Simulation summary

the reaction SiCl* + H* → HCl* + Si* on Co/Si-terminated CoSi2(110)
functional: rev-vdW-DF2
Si-Cl distance in the transition state (breaking bond): 2.56 Å
Cl-H distance in the transition state (forming bond): 1.47 Å
magnitude of the transition state's imaginary frequency (rigid slab): 529 cm-1
net Bader charge on the adsorbate in the transition state: 0.18 e
zero-point correction to the forward barrier: -0.10 eV

the reaction SiH2Cl2* → SiH2Cl* + Cl* on Si-terminated C54-TiSi2(111) precovered with 4.4 CH3CH(CH3)O per nm², 1.36 nm² cell
functional: rev-vdW-DF2
remark: the layer has a lower arrangement that the search missed; the surface itself rearranges; counts from the reactant's rearranged layer; the top may be too high, as its layer is in a higher form than the reactant's; the search may have missed a lower arrangement of the layer; getting through the layer probably has a higher barrier
Si-Cl distance in the transition state (breaking bond): 2.57 Å
magnitude of the transition state's imaginary frequency (rigid slab): 47 cm-1
net Bader charge on the adsorbate in the transition state: -1.08 e
zero-point correction to the forward barrier: -0.06 eV